Calculated properties

When the product complex of the gas-phase ligand exchange Al(C2H5)2(CH3) + Al(CH3)3 → Al(C2H5)(CH3)2 + Al(C2H5)(CH3)2 (spin multiplicity 1) is calculated with ωB97M-V//ωB97X-D3(BJ) (remark: not checked against measurements), the H(298 K) − ΣH(free reactants, 298 K) is -88.8 kJ/mol.

We ran G0W0@ωB97X-D3(BJ)//ωB97X-D3(BJ) on gaseous TeOF4 (name: tetrafluorooxotellurium) (remark: not checked against measurements) and found that its vertical ionization energy from occupied level 8 (counted from the HOMO, degenerate levels as one) is 18.5 eV, its vertical ionization energy from occupied level 9 (counted from the HOMO, degenerate levels as one) is 19.6 eV, its vertical ionization energy from occupied level 10 (counted from the HOMO, degenerate levels as one) is 23.3 eV, its vertical ionization energy from occupied level 11 (counted from the HOMO, degenerate levels as one) is 31.0 eV, its vertical ionization energy from occupied level 12 (counted from the HOMO, degenerate levels as one) is 37.9 eV and its vertical ionization energy from occupied level 13 (counted from the HOMO, degenerate levels as one) is 38.8 eV.

When a single Sn adatom at a close-packed step on the Mo(110) surface is calculated with RPBE (remark: the same calculation in r2SCAN+rVV10 missed its lab check on metal adatoms), the adsorption energy at the base of the step, with respect to an isolated atom (negative means binding) is -4.476 eV.

We ran r²SCAN on a Zn atom (bonded to 4 O at 1.93 to 1.99 Å) (the higher in coupling of 2 such) in amorphous Ga-Zn-O with Ga:Zn = 1:2 (undefected host, quenched structure no. 6) (remark: such values missed their lab check; a learned potential made the glass) and found that its electric quadrupole interaction constant C_Q(⁶⁷Zn) is 11.0 MHz and its EFG asymmetry parameter η is 0.62.